Calculated properties

The (110) surface of Na₂Mg₃Pb₂ (Ibam, orthorhombic) was studied in r2SCAN, where its ionization energy equals 3.22 eV. Within PBEsol, the (001) surface of Be₂Nb₂O₇ (P-1, triclinic) is found to have an ionization energy of 7.49 eV. Within r2SCAN+rVV10, the (110) surface of Ga2SnTe (I-42d) is found to have an ionization energy of 4.64 eV. Within r2SCAN+rVV10, the (010) surface of Fr₄SrCdPo₄ (I222, orthorhombic) is found to have an ionization energy of 3.72 eV.